First-principles data

Task: estimate the r2SCAN+rVV10 with independent particles and HSE06's gap result for As$_{3}$Cs$_{2}$P$_{4}$Tl (#9) (gap: HSE06, wavelength: 589, thickness: 500).
Answer: spread of the onset of absorption between polarisations 0.18 eV, absorption coefficient at 589 nm 0.91 per μm, limiting solar efficiency of a film 500 nm thick 18.8 % and electronic permittivity by independent particles 6.96